Computed values

monoclinic HfO2 (P21/c, monoclinic), nitrogen–vacancy complex (N_O–V_O), 4-fold Hf-coordinated O site (mean distance 2.20 Å) and 3-fold Hf-coordinated O site (mean distance 2.08 Å), total magnetic moment 0 μB for q = +1 and 1 μB for q = 0 | r2SCAN + one-dimensional multiphonon theory with HSE06 coupling (remark: from an extrapolated curve; other routes probably dominate; such values missed their lab check badly, and real capture can be far faster) | direct NMP electron capture cross section, 300 K, charge state +1 3.9e-15 cm²
4H-SiC (P63mc), Si on C's site next to interstitial H, on the quasi-cubic site of C, net spin 0 μB at charge +1 and 1 μB at charge 0, in a metastable form at charge 0 | r2SCAN + one-dimensional multiphonon theory with HSE06 coupling (remark: one charge is never the lowest (negative U); from an extrapolated curve; such values missed their lab check badly, and real capture can be far faster) | direct NMP electron capture cross section, 300 K, charge state +1 3e-14 cm²
GaN, arsenic–vacancy complex (As_N–V_N), total magnetic moment 0 μB for q = +3 and 1 μB for q = +2, metastable configuration at q = +2 | DD-r2SCAN + one-dimensional multiphonon theory with HSE06 coupling (remark: one charge is never the lowest (negative U); the repulsion is overstated; such values missed their lab check badly, and real capture can be far faster) | direct multiphonon hole capture cross-section at room temperature, charge state +2 2.7e-19 cm²
β-Si3N4 (P63/m, hexagonal), hafnium–oxygen complex (Hf_Si–O_i), spin state with total moment 0 μB for defect charge 0 and 1 μB for defect charge -1 | HSE06 + one-dimensional multiphonon theory (remark: a lower electronic state was found; one charge is never the lowest (negative U); the carrier changes its orbital on the way; one vibration describes it poorly; from an extrapolated curve; other routes probably dominate; such values missed their lab check badly, and real capture can be far faster) | direct NMP electron capture cross section, 300 K, charge state 0 7.8e-18 cm² | direct NMP electron capture cross section, 150 K, charge state 0 2.8e-18 cm² | direct NMP electron capture cross section, 450 K, charge state 0 1.4e-17 cm² | direct multiphonon electron capture coefficient at room temperature for the defect in charge state 0 1.1e-10 cm³/s | thermal activation energy of σn near 300 K, electron capture at q = 0 0.04 eV